Calculated properties

LAK gives Sr$_3$Ga$_2$S$_6$ (I4/mmm) (remark: doubtful: it includes the strain energy of another functional's geometry) a formation enthalpy of -1.60 eV per atom.
LAK gives TiMoN (I4$_1$md) (+2% uniaxial deformation along [110]) a DOS within ~0.2 eV of E$_F$ of 0.684 states/eV per atom.